formula, symmetry, system, theory, enthalpy relative to the I4/mmm phase [meV atom⁻¹]
Pd₂BaAs₂, P4/mmm, 3 GPa, PET-OMat-S (machine-learned potential), 12.51